DFT results

At the r2SCAN meta-GGA level, an ordered alloy with Pb substituting for 1 of 16 Ge atoms in germanium (Ge) (Fd-3m) (cell formula Ge15Pb, SG F-43m, charge 0) (remark: good to about 1 Å³) shows a volume change per Pb atom relative to the pure host of 16.6 Å3.